Compound, Case, Theory, Remark, Log10 of the rate constant of the reaction from the adsorbed state in s⁻¹ (250 °C)
amorphous SiO2 surface with an OH density of 4.1 nm⁻², "reaction EtOH → OEt* + H* (by O-H scission, opening one of the surface's Si-O bonds; EtOH = ethanol), surface cell area 1.45 nm², p = 10 Pa", transition-state theory on rev-vdW-DF2//r²SCAN+rVV10, this method missed its lab check on sticking probabilities; a lower path may exist; one patch of a glass that a learned potential made; the slab has a lower form; with estimated vibrations, 0.5
amorphous Si3N4 with 4.3 NH2 and 4.3 NH per 100 Å² of surface, "reaction N-H* + Si3H8 → N-SiH(SiH3)2* + H2, surface cell area 1.16 nm², p = 10 Pa", transition-state theory on rev-vdW-DF2//r²SCAN+rVV10, this method missed its lab check on sticking probabilities; a higher saddle may lie on the way; a lower path may exist; its edge-sharing tetrahedra may be unusually reactive; one patch of a glass that a learned potential made; the slab has a lower form; with estimated vibrations, -1.0
"Cu native-oxide surrogate, Cu2O(100) with 5.6 bridging OH per square nanometer", "reaction HfCl4 → HfCl3* + Cl* at a full inhibitor layer of acetylacetone (enol) (bound by Hacac + OH* → C5H7O2* + H2O; 2.8 per nm²), surface cell area 1.43 nm², p = 10 Pa", transition-state theory on HSE06-D3(BJ)//r²SCAN+rVV10, "not checked against measurements; from a constrained structure, not a true saddle; the top may be a constrained point on the way into the layer; with estimated vibrations", 8.6
amorphous Al2O3 surface with an OH density of 7.2 nm⁻², "reaction O-H* + Hf(NMe2)4 → O-Hf(NMe2)3* + HNMe2 (Hf(NMe2)4 = tetrakis(dimethylamido)hafnium) at a full inhibitor layer of ethanol (bound by EtOH + OH* → C2H5O* + H2O; 5.4 per nm²), less one molecule per cell,, surface cell area 1.11 nm², p = 10 Pa", transition-state theory on ωB97M-V//r²SCAN+rVV10, "not checked against measurements; from a constrained structure, not a true saddle; one patch of a glass that a learned potential made; the slab has a lower form; with estimated vibrations", -4.1